Computed values

An O vacancy (charge +1; the missing O was bonded to 1 Ga and 2 Zn; nearest metals Ga at 1.5 Å, Zn at 2.0 Å, Zn at 2.0 Å, Ga at 2.9 Å and Ga at 3.0 Å) in amorphous InGaZnO4 (cooled at 3 K/ps) was studied in HSE06 on r²SCAN geometries (remark: not checked against measurements; a learned potential made the glass; this form is never the stable one in HSE06), where its overall ESR hyperfine broadening from In, Ga and H nuclei (standard deviation σ) equals 83.2 mT, its root-mean-square width of the entire electron spin resonance spectrum arising from indium, gallium and hydrogen hyperfine interactions (neglecting the nucleus that broadens it most) equals 18.8 mT and its participation ratio (PR) of the spin density as a fraction of a roughly 170-atom cell equals 0.040. Within LAK on r²SCAN geometries, an O vacancy (charge +1; the missing O was bonded to 1 In, 1 Ga and 2 Zn; nearest metals Ga at 1.7 Å, Zn at 1.8 Å, Zn at 2.0 Å, In at 2.6 Å and Zn at 3.3 Å) in amorphous indium gallium zinc oxide with an atomic ratio of In:Ga:Zn = 5:1:6 (remark: not checked against measurements; a learned potential made the glass; this form is never the stable one in HSE06) is found to have an overall ESR hyperfine broadening from In, Ga and H nuclei (standard deviation σ) of 24.3 mT, a root-mean-square width of the entire electron spin resonance spectrum arising from indium, gallium and hydrogen hyperfine interactions (neglecting the nucleus that broadens it most) of 6.8 mT and a participation ratio (PR) of the spin density as a fraction of a roughly 160-atom cell of 0.082. Within r²SCAN, an O vacancy (charge +1; the missing O was bonded to 1 Ga and 3 Zn; nearest metals Zn at 1.7 Å, Zn at 2.0 Å, Zn at 2.6 Å, Ga at 2.7 Å and Ga at 3.4 Å) in amorphous indium gallium zinc oxide with an atomic ratio of In:Ga:Zn = 1:3:6 (remark: not checked against measurements; a learned potential made the glass; this form is never the stable one in HSE06) is found to have an overall ESR hyperfine broadening from In, Ga and H nuclei (standard deviation σ) of 3.4 mT, a root-mean-square width of the entire electron spin resonance spectrum arising from indium, gallium and hydrogen hyperfine interactions (neglecting the nucleus that broadens it most) of 2.7 mT and a participation ratio (PR) of the spin density as a fraction of a roughly 150-atom cell of 0.048. An O vacancy (charge +1; the missing O was bonded to 2 In and 2 Zn; nearest metals In at 1.8 Å, Zn at 2.0 Å, In at 2.6 Å, Zn at 3.0 Å and Zn at 3.0 Å) in amorphous In-Zn-O with In:Zn = 1:2 was studied in HSE06 on r²SCAN geometries (remark: not checked against measurements; a learned potential made the glass; this form is never the stable one in HSE06), where its overall ESR hyperfine broadening from In, Ga and H nuclei (standard deviation σ) equals 303.6 mT, its root-mean-square width of the entire electron spin resonance spectrum arising from indium, gallium and hydrogen hyperfine interactions (neglecting the nucleus that broadens it most) equals 4.6 mT and its participation ratio (PR) of the spin density as a fraction of a roughly 160-atom cell equals 0.048. An O vacancy holding one H (charge 0; as H on metal; the missing O was bonded to 3 In and 1 Zn; nearest metals In at 2.0 Å, In at 2.1 Å, Zn at 2.4 Å, Zn at 3.2 Å and Zn at 3.2 Å) in amorphous indium gallium zinc oxide with an atomic ratio of In:Ga:Zn = 2:1:3 was studied in r²SCAN (remark: not checked against measurements; a learned potential made the glass; it may ionize in a larger cell; this form is never the stable one in HSE06), where its overall ESR hyperfine broadening from In, Ga and H nuclei (standard deviation σ) equals 297.0 mT, its root-mean-square width of the entire electron spin resonance spectrum arising from indium, gallium and hydrogen hyperfine interactions (neglecting the nucleus that broadens it most) equals 23.7 mT and its participation ratio (PR) of the spin density as a fraction of a roughly 160-atom cell equals 0.071. Within r²SCAN, an O vacancy holding one H (charge 0; as H on metal; the missing O was bonded to 2 In and 2 Zn; nearest metals In at 1.9 Å, Zn at 2.0 Å, Zn at 2.2 Å, In at 2.7 Å and Zn at 3.5 Å) in amorphous indium gallium zinc oxide with an atomic ratio of In:Ga:Zn = 1:1:2 (remark: not checked against measurements; a learned potential made the glass; this form is never the stable one in HSE06) is found to have an overall ESR hyperfine broadening from In, Ga and H nuclei (standard deviation σ) of 600.1 mT, a root-mean-square width of the entire electron spin resonance spectrum arising from indium, gallium and hydrogen hyperfine interactions (neglecting the nucleus that broadens it most) of 26.0 mT and a participation ratio (PR) of the spin density as a fraction of a roughly 160-atom cell of 0.029. An O vacancy (charge +1; the missing O was bonded to 3 Ga and 1 Zn; nearest metals Ga at 1.6 Å, Zn at 2.2 Å, Ga at 2.5 Å, Ga at 2.5 Å and Ga at 3.2 Å) in amorphous Ga-Zn-O with Ga:Zn = 5:1 was studied in LAK on r²SCAN geometries (remark: not checked against measurements; a learned potential made the glass; this form is never the stable one in HSE06), where its overall ESR hyperfine broadening from In, Ga and H nuclei (standard deviation σ) equals 141.2 mT, its root-mean-square width of the entire electron spin resonance spectrum arising from indium, gallium and hydrogen hyperfine interactions (neglecting the nucleus that broadens it most) equals 5.8 mT and its participation ratio (PR) of the spin density as a fraction of a roughly 170-atom cell equals 0.025. An O vacancy (charge +1; the missing O was bonded to 1 In, 1 Ga and 1 Zn; nearest metals Ga at 1.9 Å, Zn at 2.0 Å, In at 2.6 Å, In at 3.1 Å and Ga at 3.4 Å) in amorphous indium gallium zinc oxide with an atomic ratio of In:Ga:Zn = 1:2:1 was studied in LAK on r²SCAN geometries (remark: not checked against measurements; a learned potential made the glass; this form is never the stable one in HSE06), where its overall ESR hyperfine broadening from In, Ga and H nuclei (standard deviation σ) equals 740.3 mT, its root-mean-square width of the entire electron spin resonance spectrum arising from indium, gallium and hydrogen hyperfine interactions (neglecting the nucleus that broadens it most) equals 18.1 mT and its participation ratio (PR) of the spin density as a fraction of a roughly 170-atom cell equals 0.028. An O vacancy holding one H (charge 0; as H on metal; the missing O was bonded to 2 In and 2 Zn; nearest metals In at 1.9 Å, In at 2.2 Å, Zn at 2.3 Å, Zn at 2.5 Å and In at 3.5 Å) in amorphous indium gallium zinc oxide with an atomic ratio of In:Ga:Zn = 1:1:4 was studied in HSE06 on r²SCAN geometries (remark: not checked against measurements; a learned potential made the glass; it may ionize in a larger cell; this form is never the stable one in HSE06), where its overall ESR hyperfine broadening from In, Ga and H nuclei (standard deviation σ) equals 280.6 mT, its root-mean-square width of the entire electron spin resonance spectrum arising from indium, gallium and hydrogen hyperfine interactions (neglecting the nucleus that broadens it most) equals 112.4 mT and its participation ratio (PR) of the spin density as a fraction of a roughly 160-atom cell equals 0.051. An O vacancy holding one H (charge 0; as H on metal; the missing O was bonded to 1 Ga and 3 Zn; nearest metals Zn at 1.4 Å, Ga at 1.8 Å, Ga at 3.2 Å, Zn at 3.4 Å and Ga at 3.6 Å) in amorphous indium gallium zinc oxide with an atomic ratio of In:Ga:Zn = 1:3:2 was studied in r²SCAN (remark: not checked against measurements; a learned potential made the glass; this form is never the stable one in HSE06), where its overall ESR hyperfine broadening from In, Ga and H nuclei (standard deviation σ) equals 63.2 mT, its root-mean-square width of the entire electron spin resonance spectrum arising from indium, gallium and hydrogen hyperfine interactions (neglecting the nucleus that broadens it most) equals 4.3 mT and its participation ratio (PR) of the spin density as a fraction of a roughly 170-atom cell equals 0.035. Within LAK on r²SCAN geometries, interstitial H (charge 0; as H on metal; nearest metals Zn at 1.7 Å, In at 2.3 Å, Zn at 2.4 Å, Zn at 2.6 Å and In at 3.2 Å) in amorphous In-Zn-O with In:Zn = 2:1 (remark: not checked against measurements; a learned potential made the glass; the structure isn't a minimum in HSE06; this form is never the stable one in HSE06) is found to have an overall ESR hyperfine broadening from In, Ga and H nuclei (standard deviation σ) of 19.5 mT, a root-mean-square width of the entire electron spin resonance spectrum arising from indium, gallium and hydrogen hyperfine interactions (neglecting the nucleus that broadens it most) of 13.7 mT and a participation ratio (PR) of the spin density as a fraction of a roughly 170-atom cell of 0.047. An O vacancy (charge +1; the missing O was bonded to 2 In and 2 Ga; nearest metals In at 2.0 Å, In at 2.4 Å, Ga at 2.4 Å, Ga at 2.7 Å and Zn at 3.1 Å) in amorphous In-Ga-Zn oxide (In:Ga:Zn = 2:3:1) was studied in HSE06 on r²SCAN geometries (remark: not checked against measurements; a learned potential made the glass; it may ionize in a larger cell; this form is never the stable one in HSE06), where its overall ESR hyperfine broadening from In, Ga and H nuclei (standard deviation σ) equals 352.1 mT, its root-mean-square width of the entire electron spin resonance spectrum arising from indium, gallium and hydrogen hyperfine interactions (neglecting the nucleus that broadens it most) equals 50.0 mT and its participation ratio (PR) of the spin density as a fraction of a roughly 170-atom cell equals 0.045. An O vacancy holding one H (charge 0; as H on metal; the missing O was bonded to 3 In; nearest metals In at 2.0 Å, In at 2.1 Å, In at 2.1 Å, Ga at 3.5 Å and In at 3.8 Å) in amorphous In-Ga-Zn oxide (In:Ga:Zn = 3:1:1) was studied in LAK on r²SCAN geometries (remark: not checked against measurements; a learned potential made the glass; it may ionize in a larger cell; this form is never the stable one in HSE06), where its overall ESR hyperfine broadening from In, Ga and H nuclei (standard deviation σ) equals 496.5 mT, its root-mean-square width of the entire electron spin resonance spectrum arising from indium, gallium and hydrogen hyperfine interactions (neglecting the nucleus that broadens it most) equals 25.4 mT and its participation ratio (PR) of the spin density as a fraction of a roughly 170-atom cell equals 0.034.